Calculated properties

r2SCAN+rVV10 gives bis(ethylbenzene)molybdenum adsorbed on bare Cu(111) (1.48 nm² cell) (remark: crowded by its periodic images; the adsorbed molecule is an ion) a shortest distance from the molecule's H to the surface's Cu of 2.38 Å and a Bader net charge of the adsorbate of 0.41 e.